First-principles data

rev-vdW-DF2 predicts that spinel FeV2O4 has a formation energy from the elements of -2.1 eV atom⁻¹.